Simulation summary

[HSE06] missing O atom with H added, near the boundary of amorphous ZrO2 on amorphous Al2O3, within non-crystalline Al2O3, 0.1 Å from interface no. 1 (remark: one site in one model; the passivant doesn't stay bonded at the defect; this method missed its lab check): 91Zr isotropic hyperfine interaction at the main spin-bearing atom, charge state +2 = 14.6 MHz